Relaxed structures from a DFT study of these cases:
- MoCl5 adsorbed on a full inhibitor layer of octylphosphonic acid (bound by OctPO3H2 → PC8H18O3* + ½ H2; 5.9 per nm²) on bare Mo(110)
- the reaction [C8H17O3P]H* + MoCl5 → [C8H17O3P]MoCl4* + HCl at a full inhibitor layer of octylphosphonic acid (bound by OctPO3H2 → PC8H18O3* + ½ H2; 5.9 per nm²) on bare Mo(110)
- the reaction MoCl5 → MoCl4* + Cl* at a full inhibitor layer of octylphosphonic acid (bound by OctPO3H2 → PC8H18O3* + ½ H2; 5.9 per nm²) on bare Mo(110)
- MoCl5 adsorbed on a full inhibitor layer of octylphosphonic acid (bound by OctPO3H2 → PC8H18O3* + ½ H2; 5.9 per nm²), less one molecule per cell, on bare Mo(110)
- the reaction [C8H17O3P]H* + MoCl5 → [C8H17O3P]MoCl4* + HCl at a full inhibitor layer of octylphosphonic acid (bound by OctPO3H2 → PC8H18O3* + ½ H2; 5.9 per nm²), less one molecule per cell, on bare Mo(110)
- the reaction MoCl5 → MoCl4* + Cl* at a full inhibitor layer of octylphosphonic acid (bound by OctPO3H2 → PC8H18O3* + ½ H2; 5.9 per nm²), less one molecule per cell, on bare Mo(110)

They can include metastable forms and reference structures, such as a clean host or a free molecule. Learned potentials proposed many of the starting structures, and made any amorphous part.

A slab (C72H162Mo88O27P9), relaxed in r2SCAN+rVV10 with the first 44 atoms held:
358
Lattice="12.9631 0 0 -6.1003 11.8623 0 0 0 35" pbc="T T F"
Mo 6.482 0 6
Mo 9.15 0.539 6
Mo 11.819 1.078 6
Mo 1.525 1.618 6
Mo 4.194 2.157 6
Mo 6.863 2.696 6
Mo 9.532 3.235 6
Mo -0.762 3.774 6
Mo 1.906 4.314 6
Mo 4.575 4.853 6
Mo 7.244 5.392 6
Mo -3.05 5.931 6
Mo -0.381 6.47 6
Mo 2.288 7.01 6
Mo 4.957 7.549 6
Mo 7.625 8.088 6
Mo -2.669 8.627 6
Mo 0 9.166 6
Mo 2.669 9.706 6
Mo 5.338 10.245 6
Mo -4.957 10.784 6
Mo -2.288 11.323 6
Mo 0 0 8.223
Mo 2.669 0.539 8.223
Mo 5.338 1.078 8.223
Mo 8.007 1.618 8.223
Mo 10.676 2.157 8.223
Mo 0.381 2.696 8.223
Mo 3.05 3.235 8.223
Mo 5.719 3.774 8.223
Mo 8.388 4.314 8.223
Mo -1.906 4.853 8.223
Mo 0.763 5.392 8.223
Mo 3.431 5.931 8.223
Mo 6.1 6.47 8.223
Mo 8.769 7.01 8.223
Mo -1.525 7.549 8.223
Mo 1.144 8.088 8.223
Mo 3.813 8.627 8.223
Mo 6.482 9.166 8.223
Mo -3.813 9.706 8.223
Mo -1.144 10.245 8.223
Mo 1.525 10.784 8.223
Mo 4.194 11.323 8.223
Mo 9.529 3.232 10.45
Mo -0.759 3.766 10.439
Mo 4.562 4.849 10.441
Mo 7.247 5.378 10.421
Mo 2.285 7.003 10.449
Mo 7.632 8.097 10.449
Mo 2.669 9.721 10.441
Mo 0.384 11.861 10.449
Mo 9.154 0.541 10.469
Mo 11.816 1.075 10.462
Mo 1.52 1.613 10.452
Mo 4.188 2.152 10.453
Mo 6.853 2.687 10.468
Mo 1.912 4.319 10.48
Mo -3.037 5.942 10.459
Mo -0.377 6.476 10.456
Mo 4.955 7.554 10.456
Mo -2.664 8.621 10.455
Mo -0.007 9.166 10.473
Mo 5.348 10.243 10.453
Mo -4.963 10.779 10.482
Mo -2.29 11.326 10.453
Mo -1.94 4.875 12.55
Mo 6.087 6.451 12.498
Mo 3.824 8.627 12.543
Mo 5.318 1.056 12.613
Mo 7.98 1.654 12.6
Mo 10.686 2.185 12.623
Mo 0.375 2.661 12.62
Mo 3.014 3.282 12.58
Mo 5.703 3.782 12.602
Mo 8.399 4.296 12.587
Mo 0.76 5.386 12.605
Mo 8.775 6.988 12.58
Mo 1.151 8.092 12.577
Mo -3.789 9.687 12.591
Mo -1.106 10.199 12.583
Mo 1.517 10.843 12.639
Mo 4.194 11.322 12.62
Mo 6.893 11.791 12.598
Mo 2.659 0.582 12.65
Mo 3.448 5.972 12.734
Mo -1.521 7.545 12.745
Mo 6.469 9.143 12.744
O 6.186 7.567 14.398
O 8.184 3.223 14.505
O 3.206 4.621 14.484
O -1.846 6.073 14.463
O 3.724 7.452 14.532
O -1.199 8.846 14.619
O 6.796 10.368 14.623
O 5.214 0.855 14.742
O 0.252 2.238 14.75
O 1.254 8.397 14.747
O 1.627 11.427 14.737
O 2.708 0.891 14.795
O 10.725 2.464 14.823
O 5.761 3.724 14.81
O 0.798 5.187 14.836
O 8.689 6.551 14.795
O -3.719 9.853 14.757
O 4.145 11.341 14.776
H 5.255 5.035 15.339
H 10.037 3.811 15.39
P 5.016 7.274 15.352
H 11.319 0.041 15.541
H 6.351 1.256 15.541
H 1.411 2.666 15.542
P 7.041 3.27 15.526
P 2.079 4.697 15.524
P -3.002 6.036 15.476
P -0.048 8.44 15.549
H 2.311 9.048 15.475
P -5.027 9.922 15.546
H -2.602 10.413 15.529
P 3.966 0.637 15.603
P -0.995 2.089 15.624
H 0.063 6.276 15.572
H 7.971 7.756 15.551
P 2.857 11.135 15.582
O 5.132 5.848 15.94
O 9.873 4.58 16.015
O 2.822 9.676 16.107
O 11.88 0.639 16.163
O 6.904 1.859 16.157
O 1.938 3.286 16.157
O -0.232 7.033 16.186
O 7.734 8.509 16.172
O -2.096 11.043 16.151
H 2.72 6.659 16.741
H 5.347 9.224 16.697
H 1.457 0.043 16.811
H 7.572 5.256 16.777
H -2.543 7.94 16.844
H 0.341 10.446 16.782
H 9.336 1.236 16.855
H 4.396 2.599 16.866
H -0.516 4.039 16.907
C 5.019 8.204 16.905
C 7.216 4.258 17.023
C 2.317 5.683 17.009
C -2.892 6.926 17.046
C 0.01 9.441 17.045
C 9.012 0.223 17.105
C 4.044 1.597 17.12
C -0.888 3.039 17.145
C -4.982 10.898 17.056
H 3.971 8.299 17.186
H 6.174 4.389 17.332
H 1.288 5.878 17.327
H 9.02 7.046 17.329
H -1.032 9.556 17.347
H 6.933 11.01 17.341
H 7.975 0.318 17.431
H 3.008 1.723 17.442
H 11.04 3.174 17.469
H 6.814 7.383 17.83
H 9.027 3.508 17.947
H 4.109 4.9 17.942
H 1.843 8.697 17.946
H 4.78 11.352 17.933
H 5.887 0.814 17.958
H 0.938 2.224 17.985
H -1.119 6.093 17.978
H -3.162 10.128 17.951
C 5.775 7.584 18.086
C 7.972 3.642 18.195
C 3.052 5.04 18.181
C -2.162 6.286 18.225
C 0.798 8.857 18.219
C -4.207 10.286 18.224
C 3.743 11.496 18.243
C 4.853 0.987 18.264
C -0.097 2.4 18.284
H 5.325 6.622 18.339
H 7.569 2.649 18.412
H 2.638 4.045 18.369
H 4.437 0.011 18.528
H -0.527 1.422 18.523
H -2.617 5.318 18.452
H 0.388 7.878 18.482
H -4.622 9.302 18.461
H 3.353 10.509 18.509
H 6.119 9.489 19.039
H 2.196 0.317 19.209
H 10.168 1.547 19.176
H 5.227 2.889 19.201
H 8.194 5.538 19.197
H 3.262 6.91 19.233
H -1.854 8.182 19.2
H 1.096 10.773 19.164
H 0.278 4.28 19.258
C 5.725 8.5 19.305
C 7.843 4.525 19.431
C 2.904 5.893 19.435
C 0.729 9.775 19.434
C 9.8 0.552 19.458
C 4.832 1.903 19.48
C -0.126 3.292 19.515
C -2.233 7.184 19.455
C -4.276 11.177 19.457
H 4.678 8.671 19.594
H 6.779 4.636 19.684
H 1.837 6.001 19.673
H -3.283 7.334 19.741
H -0.322 9.918 19.724
H -5.326 11.315 19.748
H 8.754 0.7 19.76
H 3.789 2.078 19.78
H -1.17 3.468 19.808
H 7.55 7.83 20.225
H 2.568 9.13 20.344
H -2.439 10.501 20.348
H 6.665 1.233 20.383
H 1.693 2.593 20.424
H 9.658 3.877 20.381
H 4.696 5.204 20.401
H -0.402 6.514 20.363
H 5.548 11.778 20.354
C 6.496 7.96 20.503
C 10.597 0.037 20.646
C 8.597 3.996 20.64
C 3.634 5.334 20.646
C -1.455 6.644 20.646
C 1.515 9.254 20.629
C -3.491 10.627 20.638
C 5.613 1.364 20.668
C 0.639 2.728 20.702
H 6.131 6.956 20.756
H 5.247 0.362 20.925
H 0.262 1.726 20.941
H 8.237 2.989 20.888
H 3.257 4.329 20.874
H -1.82 5.641 20.902
H 1.16 8.251 20.894
H -3.852 9.621 20.884
H 4.145 10.896 20.917
H 6.756 9.865 21.471
H 2.882 0.66 21.619
H 10.859 1.955 21.587
H 5.878 3.271 21.626
H 8.812 5.909 21.596
H 3.853 7.234 21.625
H -1.196 8.552 21.605
H 1.772 11.169 21.578
H 0.902 4.624 21.681
C 6.405 8.858 21.73
C 1.426 10.163 21.848
C 10.509 0.951 21.86
C 5.525 2.267 21.89
C 0.547 3.617 21.933
C 8.473 4.899 21.858
C 3.505 6.223 21.874
C -1.542 7.545 21.87
C -3.571 11.514 21.872
H 5.35 8.978 22.012
H 9.455 1.073 22.143
H 7.413 5.003 22.125
H 2.444 6.332 22.134
H 0.373 10.28 22.134
H 4.47 2.389 22.171
H -0.51 3.737 22.21
H -2.596 7.661 22.158
H -4.624 11.634 22.161
H 8.245 8.232 22.656
H 12.353 0.341 22.782
H 7.364 1.645 22.815
H 10.31 4.295 22.798
H 5.33 5.593 22.818
H 0.306 6.929 22.783
H 3.275 9.551 22.763
H -1.725 10.884 22.778
H 2.381 2.985 22.858
C 7.188 8.348 22.932
C 2.219 9.66 23.046
C 11.296 0.448 23.06
C 6.306 1.754 23.09
C 1.323 3.092 23.13
C 9.251 4.403 23.068
C 4.271 5.711 23.085
C -0.749 7.037 23.066
C -2.782 10.986 23.061
H 6.84 7.342 23.201
H 5.962 0.745 23.349
H 8.91 3.396 23.339
H 3.919 4.707 23.349
H -1.089 6.028 23.332
H 1.879 8.653 23.315
H -3.121 9.973 23.307
H 4.856 11.301 23.323
H 0.977 2.08 23.378
H 7.423 10.268 23.863
H 3.536 1.026 24.032
H 11.517 2.364 24.004
H 6.527 3.668 24.038
H 9.463 6.33 23.988
H 4.498 7.632 24.014
H -0.529 8.956 24.001
H 2.446 11.581 23.977
H 1.536 4.997 24.094
C 7.084 9.265 24.144
C 3.21 0.013 24.292
C 11.185 1.356 24.277
C 6.193 2.659 24.309
C 9.132 5.325 24.273
C 4.158 6.628 24.294
C -0.855 7.948 24.281
C 2.115 10.575 24.258
C 1.207 3.986 24.357
H 6.028 9.375 24.418
H 8.074 5.426 24.544
H 1.061 10.677 24.541
H 2.155 0.103 24.576
H 10.129 1.455 24.555
H 5.136 2.759 24.583
H 0.149 4.079 24.632
H 3.101 6.738 24.564
H -1.909 8.044 24.566
H -4.031 8.659 25.099
H 0.078 0.752 25.219
H -1.979 4.736 25.231
H 1.009 7.356 25.215
H 3.975 9.978 25.198
H -1.028 11.269 25.221
H 8.046 2.054 25.256
H 3.061 3.377 25.297
H 6.002 6.017 25.251
C 7.874 8.774 25.348
C 11.983 0.856 25.473
C 6.987 2.159 25.507
C 2.002 3.477 25.55
C 9.924 4.844 25.48
C 4.944 6.135 25.5
C -0.048 7.459 25.475
C 2.918 10.086 25.455
C -2.086 11.365 25.479
H 7.512 7.803 25.689
H 6.631 1.179 25.833
H 9.569 3.869 25.821
H 4.578 5.162 25.837
H -0.397 6.481 25.813
H 2.564 9.11 25.795
H -2.434 10.38 25.798
H 5.527 11.739 25.802
H 1.649 2.493 25.868
H 7.804 9.473 26.185
H 3.941 0.178 26.334
H 11.911 1.542 26.32
H 9.848 5.541 26.317
H 4.875 6.83 26.339
H -0.117 8.151 26.317
H 2.85 10.779 26.296
H 6.911 2.843 26.354
H 1.927 4.154 26.403

A slab (C64Cl5H144Mo89O24P8, net moment 1.6 μB), relaxed in r2SCAN+rVV10 with the first 44 atoms held:
334
Lattice="12.9631 0 0 -6.1003 11.8623 0 0 0 35" pbc="T T F"
Mo 6.482 0 6
Mo 9.15 0.539 6
Mo 11.819 1.078 6
Mo 1.525 1.618 6
Mo 4.194 2.157 6
Mo 6.863 2.696 6
Mo 9.532 3.235 6
Mo -0.762 3.774 6
Mo 1.906 4.314 6
Mo 4.575 4.853 6
Mo 7.244 5.392 6
Mo -3.05 5.931 6
Mo -0.381 6.47 6
Mo 2.288 7.01 6
Mo 4.957 7.549 6
Mo 7.625 8.088 6
Mo -2.669 8.627 6
Mo 0 9.166 6
Mo 2.669 9.706 6
Mo 5.338 10.245 6
Mo -4.957 10.784 6
Mo -2.288 11.323 6
Mo 0 0 8.223
Mo 2.669 0.539 8.223
Mo 5.338 1.078 8.223
Mo 8.007 1.618 8.223
Mo 10.676 2.157 8.223
Mo 0.381 2.696 8.223
Mo 3.05 3.235 8.223
Mo 5.719 3.774 8.223
Mo 8.388 4.314 8.223
Mo -1.906 4.853 8.223
Mo 0.763 5.392 8.223
Mo 3.431 5.931 8.223
Mo 6.1 6.47 8.223
Mo 8.769 7.01 8.223
Mo -1.525 7.549 8.223
Mo 1.144 8.088 8.223
Mo 3.813 8.627 8.223
Mo 6.482 9.166 8.223
Mo -3.813 9.706 8.223
Mo -1.144 10.245 8.223
Mo 1.525 10.784 8.223
Mo 4.194 11.323 8.223
Mo 11.816 1.088 10.446
Mo 7.243 5.383 10.448
Mo -0.39 6.471 10.443
Mo 7.62 8.094 10.44
Mo -2.674 8.622 10.432
Mo 0.001 9.161 10.448
Mo 2.666 9.704 10.435
Mo 5.35 10.242 10.45
Mo -2.285 11.335 10.439
Mo 0.386 11.851 10.425
Mo 9.161 0.539 10.463
Mo 1.538 1.625 10.487
Mo 4.18 2.154 10.489
Mo 6.858 2.705 10.455
Mo 9.529 3.242 10.453
Mo -0.754 3.775 10.458
Mo 1.905 4.323 10.499
Mo 4.565 4.844 10.496
Mo 9.912 5.922 10.456
Mo 2.286 6.997 10.468
Mo 4.959 7.549 10.474
Mo -4.962 10.799 10.459
Mo 5.338 1.035 12.516
Mo -3.835 9.73 12.488
Mo 8.065 1.553 12.582
Mo 10.633 2.199 12.621
Mo 8.33 4.245 12.61
Mo -1.911 4.92 12.626
Mo 0.697 5.43 12.633
Mo 6.1 6.437 12.556
Mo 8.819 7.008 12.604
Mo -1.6 7.619 12.572
Mo 1.14 8.105 12.612
Mo 3.807 8.637 12.557
Mo -1.073 10.25 12.583
Mo 1.466 10.791 12.571
Mo 4.224 11.283 12.607
Mo 6.857 11.839 12.579
Mo 2.69 0.539 12.729
Mo 0.327 2.665 12.663
Mo 2.986 3.278 12.693
Mo 5.804 3.727 12.654
Mo 3.493 5.925 12.747
Mo 6.534 9.161 12.738
O 7.765 0.079 14.445
O 5.543 2.251 14.432
O 6.295 7.746 14.408
O -1.451 8.889 14.44
O 3.045 1.863 14.546
O 3.792 7.568 14.524
O -3.54 10.835 14.46
O 3.174 4.755 14.599
O 6.929 10.606 14.571
O 0.744 5.395 14.733
O 0.07 2.425 14.829
O 10.498 2.425 14.8
O -2.07 5.237 14.845
O 8.805 6.759 14.764
O 4.087 11.32 14.811
O 0.951 8.276 14.857
H 9.265 3.458 14.99
O 8.63 4.245 14.974
H 5.273 5.381 15.231
H -2.103 11.498 15.212
P 4.381 1.754 15.31
P 5.096 7.487 15.333
P 9.495 5.549 15.374
H 8.513 8.246 15.397
H 1.89 9.3 15.42
P -4.735 10.472 15.382
P 1.961 4.975 15.541
P -0.431 8.429 15.506
P 2.697 11.404 15.455
H 11.235 0.131 15.618
P 11.757 2.212 15.65
H -1.026 6.322 15.552
O 4.598 0.244 15.71
H 1.157 3.019 15.695
O 5.295 6.047 15.956
O -4.532 9.047 15.986
O 2.319 10.006 16.013
O 11.741 0.769 16.231
O -0.912 7.096 16.167
O 1.686 3.637 16.296
H 5.364 9.561 16.346
H 1.501 0.667 16.505
H 2.573 7.053 16.514
H -0.094 10.493 16.627
H 9.096 1.55 16.667
H 4.413 3.661 16.692
C 5.066 8.583 16.741
H -0.87 4.241 16.786
C -4.742 11.498 16.846
C 8.729 0.554 16.924
C 4.357 2.588 16.884
C 2.189 6.111 16.903
C -0.451 9.509 16.931
H 4.019 8.689 17.039
H 7.659 0.66 17.134
C -1.212 3.254 17.102
H 7.338 5.153 17.199
C 9.412 5.752 17.162
H 1.153 6.312 17.202
H -1.514 9.618 17.173
H -5.762 11.456 17.23
H 3.359 2.405 17.288
H 9.302 6.831 17.317
H 10.701 3.351 17.399
H 6.406 2.475 17.587
H -2.597 5.477 17.611
H 6.968 8.048 17.618
H -2.732 11.284 17.641
H 8.436 3.928 17.806
C 8.235 5.007 17.809
H 4.021 5.465 17.848
C 5.407 2.166 17.915
C 5.927 8.16 17.933
H 1.358 8.802 17.882
H 4.384 11.597 17.889
H 5.42 1.075 18.014
H 0.613 2.48 17.974
C -3.764 11.126 17.964
C 2.97 5.598 18.11
C 3.354 11.847 18.146
C 0.317 8.989 18.153
H -3.869 10.063 18.202
C -0.394 2.752 18.292
H 5.596 7.18 18.289
H 2.589 4.615 18.404
H -0.107 8.032 18.471
H 2.87 10.916 18.455
H -0.85 1.845 18.698
H 6.164 10.155 18.723
H 9.824 1.947 18.947
H 0.087 4.749 18.94
H 2.181 1.155 18.992
H 3.204 7.547 19
H 0.61 10.963 18.969
H 5.063 3.89 19.149
C 5.837 9.168 19.075
C 2.068 0.088 19.219
C 7.954 5.488 19.228
H 7.8 6.57 19.2
C 9.456 0.975 19.302
C 5.077 2.801 19.262
C 2.867 6.545 19.296
C 0.272 9.976 19.317
C -0.305 3.819 19.376
H 4.787 9.289 19.372
H 4.054 2.519 19.544
H -5.08 11.82 19.52
H 8.427 1.148 19.636
H 7.001 5.058 19.56
H 1.816 6.658 19.587
H -0.766 10.108 19.64
H -1.315 4.052 19.736
H 9.984 5.593 19.974
H 7.722 8.702 20.006
H 11.327 0.314 20.13
H 7.043 2.734 20.137
H -2.078 11.783 20.099
H 1.605 3.29 20.213
H 4.731 5.958 20.188
H 2.162 9.404 20.179
H 9.154 4.085 20.344
C 9.015 5.173 20.273
C 6.661 8.762 20.289
C 6.02 2.428 20.394
C -3.12 11.581 20.38
C 10.306 0.519 20.477
H 6.045 1.337 20.512
C 0.564 3.395 20.549
C 3.68 6.072 20.49
C 1.123 9.545 20.508
H 6.373 7.749 20.599
H -3.184 10.499 20.563
H 3.343 5.07 20.786
H 0.256 2.394 20.88
H 0.786 8.563 20.864
H 3.822 11.427 20.856
H 10.723 2.493 21.233
H 6.793 10.718 21.185
H 1.386 11.531 21.292
H 0.818 5.352 21.43
H 3.927 8.013 21.372
H 2.738 1.545 21.49
C 6.515 9.698 21.479
C 10.347 1.533 21.612
H 5.614 4.164 21.596
C 8.63 5.733 21.639
H 8.559 6.825 21.57
C 2.658 0.466 21.666
C 5.626 3.075 21.716
C 0.499 4.346 21.736
C 3.604 7.01 21.682
C 1.092 10.539 21.664
H 5.458 9.751 21.77
H 1.609 0.286 21.935
H 7.621 5.383 21.896
H 9.323 1.725 21.956
H 4.595 2.79 21.967
H 2.56 7.119 22
H 0.061 10.641 22.022
H -0.545 4.443 22.055
H -4.552 9.253 22.399
H 12.245 0.985 22.464
H -2.368 5.708 22.524
H 5.482 6.402 22.548
H 3.021 10.021 22.48
H 4.6 0.272 22.565
H 7.576 2.982 22.617
H 2.397 3.837 22.619
C 7.348 9.274 22.68
C 3.554 0.076 22.834
C 11.2 1.083 22.789
H 9.64 4.269 22.843
C 9.582 5.361 22.765
C 1.992 10.165 22.837
C 6.544 2.702 22.87
C 1.339 3.873 22.915
C 4.441 6.557 22.868
H 6.547 1.612 22.994
H 7.091 8.245 22.96
H -2.616 10.857 23.011
H 10.888 0.08 23.097
H 1.062 2.838 23.153
H 4.082 5.58 23.215
H 1.676 9.202 23.255
H 8.348 0.329 23.498
H -5.573 11.214 23.592
H -1.536 3.032 23.667
H 4.793 8.513 23.668
H 3.298 1.902 23.927
H 1.465 5.768 23.943
C 7.168 10.183 23.886
C 1.984 11.22 23.936
C 11.127 2.025 23.982
C 4.402 7.552 24.018
C 3.226 0.826 24.117
H 6.162 4.448 24.061
C 9.164 5.943 24.111
H 9.187 7.037 24.054
C 6.161 3.36 24.189
C 1.193 4.729 24.165
H 6.114 10.181 24.185
H 10.081 2.107 24.302
H 8.121 5.668 24.309
H 3.36 7.733 24.294
H 0.96 11.325 24.315
H 2.18 0.64 24.386
H 5.132 3.086 24.444
H 0.136 4.755 24.459
Cl -0.93 8.463 24.579
H 3.95 10.784 24.741
H -3.867 9.755 24.784
H 0.076 1.511 24.868
H 5.177 0.603 25.031
H 6.226 6.913 25.011
H 8.123 3.256 25.096
H 3.096 4.228 25.078
H -1.874 5.734 25.073
C -4.923 9.784 25.062
C 2.922 10.911 25.093
C 11.987 1.585 25.158
C 5.173 7.093 25.245
C 4.125 0.442 25.282
C 7.093 2.976 25.328
C 2.03 4.216 25.328
C 10.044 5.479 25.26
H 9.99 4.397 25.394
H 7.78 8.79 25.432
H 11.679 0.606 25.53
H 7.076 1.898 25.507
H -2.096 11.252 25.546
H 1.762 3.187 25.58
H 4.754 6.165 25.642
H 2.634 9.99 25.599
H 2.92 11.715 25.831
H -5.022 10.479 25.897
H -1.04 2.295 25.985
H 5.129 7.838 26.041
H 3.903 1.033 26.172
H 1.892 4.833 26.215
H 9.755 5.951 26.2
H 6.817 3.473 26.259
Cl 1.736 7.651 26.294
Mo -0.47 8.317 26.813
Cl -2.676 8.882 27.339
Cl 0.298 10.201 27.754
Cl -0.684 6.411 27.993
